r²SCAN predicts that MgS in R3m (at 300 K) has a lattice thermal conductivity of 30 W/mK, a monoisotopic lattice thermal conductivity of 31 W/mK, a phonon thermal conductivity for a grain size of 100 nm of 16 W/mK, a lattice contribution to the thermal diffusivity of 18 mm²/s, a ρc_v of 1.60 MJ/(m³ K) and a heat-capacity-weighted mean anharmonic linewidth relative to frequency (%) of 0.65.
r²SCAN+U and HSE06 predicts that ZnMnIn2O6 in R3 (remark: signs depend on the cell's orientation) has a piezoelectric modulus d11 of 3.5 pC/N, a piezoelectric modulus d14 of -4.1 pC/N, a piezoelectric modulus d15 of 12.1 pC/N, a piezoelectric modulus d22 of 2.7 pC/N, a piezoelectric modulus d31 of 0.1 pC/N and a piezoelectric modulus d33 of 10.3 pC/N.